DFT results

GaFe7N2 [Fm-3m] by mBEEF → near-Fermi-level density of states (DOS, window half-width ≈ 0.4 eV) 0.645 states/eV per atom, spin polarisation near the Fermi level -60.85 %, maximum site-projected spin moment 3.125 μB
CoRu3Y2Si4 [P-4m2] by BEEF-vdW → near-Fermi-level density of states (DOS, window half-width ≈ 0.4 eV) 0.523 states/eV per atom
Cu2PdSc8 [C2/m] by vdW-DF3-opt2 → near-Fermi-level density of states (DOS, window half-width ≈ 0.4 eV) 1.024 states/eV per atom
Ir3MnNb2 [P2/m] by DFT (r2SCAN) → mean atomic volume 15.2 Å^3/atom
SnRhIrLaP [P4/nmm], neutral Sn_Rh defect, 30-atom cell by HSE12 → near-Fermi-level density of states (DOS, window half-width ≈ 0.4 eV) 0.289 states/eV per atom
SnAg4Pd, (100) thin film, about 9 Å thick (on the ordered crystal's own axes), with Cu for the outermost Ag by TM → near-Fermi-level density of states (DOS, window half-width ≈ 0.2 eV) 0.423 states/eV per atom
Ba2BiInSe5 [Cmc21], Ti substituting for Bi, 25% Ti by vdW-DF-C09 (remark: doubtful: the moment doesn't fit the electron count, so bands are partly filled on this k-mesh) → theoretical largest gap near EF 1.089 eV, theoretical energy gap between occupied and unoccupied states 0.000 eV; vs measured: undoped Ba2BiInSe5 (Cmc21): optical gap 1.4 eV (powder, 298 K, diffuse reflectance)
GaCoRuTa (110) [F-43m], 8.5 Å film by AM05 → near-Fermi-level density of states (DOS, window half-width ≈ 0.2 eV) 0.539 states/eV per atom, maximum site-projected spin moment 0.001 μB
YSc6InN8 [C2/m], Si substituting for N (next to 4 Sc and 2 Y), 1 in 16 by DFT (PBEsol) → substitutional energy 6.97 eV
ordered Zr0.6Ti0.4N [I4/mmm], neutral Ti_Zr defect (site 2 of 2), 50-atom cell by SG4 → near-Fermi-level density of states (DOS, window half-width ≈ 0.4 eV) 0.413 states/eV per atom
Fe2Si3 [P-3m1], neutral V_Si defect (11-fold site), 30-atom cell by hybrid DFT (HSE06) → near-Fermi-level density of states (DOS, window half-width ≈ 0.4 eV) 0.452 states/eV per atom
ordered Cd0.5Zn0.5O [Cmmm], neutral V_O defect (next to 2 Cd and 2 Zn), 32-atom cell, from the pure elements by GAM (remark: doubtful: it includes the strain energy of another functional's geometry) → energy of formation 2.15 eV